Simulation summary

Q: What does B3LYP-D4/C-PCM give for the aqueous oxidation of the Si-H bond of Si(OSiH3)2(SiH3)-H (a cluster model of silicon's native oxide) by HO2⁻ (3 further explicit waters, etchant at 1 mol/L, multistep oxidation) (remark: this method missed its lab check)?
A: The Gibbs free energy increase at 25 °C between the two points that define the ωB97M-V barrier is 39.3 kJ/mol.